First-principles data

normal spinel magnesium aluminium oxide, substitutional C impurity at the O site by DFT (r2SCAN) (remark: this charge state isn't settled) → Q_Bader(C), q = +6 2.31 e